Computed values

HSE predicts that ordered Sn₀.₇₅Si₀.₂₅O₂ (space group Cmmm) has a calculated E_g^dir of 3.086 eV.
r²SCAN gives W2MoGe3Si3 (space group I4mm) (+2% biaxial strain in the (001) plane, other dimensions held) an average nearest-neighbor distance of 2.613 Å, a min. W–1NN distance of 2.597 Å and a d_max from W to its first coordination shell of 2.816 Å.
GGA-PBEsol gives vacancy-ordered double perovskite Cl₆K₂Ti (ε_[110] = -1.6%, uniaxial) (remark: doubtful) a hole conductivity effective mass (directional harmonic mean) of 1.303 mₑ.
GGA-PBE predicts that O₉STe₂ (space group Cmmm) (at a pressure of 8 GPa) has a mean density of states in a window of roughly ±0.4 eV centred on E_F of 0.208 states/eV per atom.